DFT results

## LiRuN (P63mc), +2.4% biaxial strain in the (0001) plane, other dimensions held
PBE0 results
computed bandgap energy: 1.33 eV

## thortveitite-type Y2Si2O7, +1% axial strain along [001] at fixed cross-section
HSE results
computed bandgap energy: 6.52 eV